DFT results

At the r2SCAN level, ordered MnSb0.5As0.5 [P-6m2] shows a net magnetic moment μ of 1.87 μB per atom. According to r2SCAN, PdB [P-3m1] has a cell volume per atom of 11.0 Å^3/atom. At the r2SCAN level, Ba3Zn3N4 [Pmmm] shows a formation enthalpy of -0.49 eV/atom. At the HSE06 level, half-Heusler HfPtGe [F-43m] shows a theoretical E_gap of 1.51 eV. At the r2SCAN level, Pr2ZnIn [Fm-3m] shows a density ρ of 6.87 g/cm³, an energy above the convex hull of competing phases of 27 meV/atom and a Fermi-level density of states of 0.93 per eV per atom. According to r2SCAN, TiPt2 [P21/m] has a formation enthalpy of -0.94 eV/atom. According to r2SCAN, GaNbO2 [P2_1] (ISPIN = 1) has a density ρ of 5.89 g/cm³, an atomization energy per atom of 5.79 eV/atom and a Fermi-level density of states of 0.096 per eV per atom. According to r2SCAN, the K2SiB6As(0001) surface [R-3m] has a surface energy per unit area of 0.01 J/m². Experimentally, Ga0.8Al0.2As (alloy, F-43m) has a band gap of 1.76 eV (film, low temperature, -400 mV bias, photocurrent onset). At the HSE06 level, ordered Ga0.8Al0.2As [R3m] shows a theoretical smallest valence-to-conduction band separation at the same k-point of 1.51 eV. At the r2SCAN level, the K14AgBiO4(PO4)4(1-10) surface [P1] (remark: perhaps lowered by a distortion) shows a surface energy per unit area of 0.41 J/m². At the r2SCAN+rVV10 level, Pt3SnSe6 [P3m1] (no spin) shows a formation enthalpy of -0.41 eV/atom. According to r2SCAN+rVV10, Pb4ZrTi3O12 [I4mm] has a shear modulus of 54 GPa and a Young's modulus E of 138 GPa. According to r2SCAN+rVV10, Ta3Sb4 [C2/m] has a cell volume per atom of 21.4 Å^3/atom. At the r2SCAN level, Cs9Os4O21 [P1] shows a formation enthalpy of -1.44 eV/atom. At the r2SCAN+U+rVV10 level, CoCrF7 [P1] shows a formation enthalpy of -2.34 eV/atom. At the r2SCAN level, the (001) surface of MoSiO5 [P4/n] shows a surface energy per unit area of 0.19 J/m².